Simulation summary

| Compound | Case | Method | Bader charge of the reacting Ti atom at the transition state [e] | Bader charge of the reacting N atom at the transition state [e] | Bader charge of the reacting C atom at the transition state [e] | Bader charge of the reacting H atom at the transition state [e] |
|---|---|---|---|---|---|---|
| clean (100)-oriented TiN surface | reaction SiPh(OMe)3 → C9H13O3Si* + H* (by C-H scission, with the H going to the surface's N; SiPh(OMe)3 = trimethoxy(phenyl)silane), in-plane cell area 1.16 nm² | r²SCAN+rVV10 | 1.85 | -1.72 | -0.37 | 0.33 |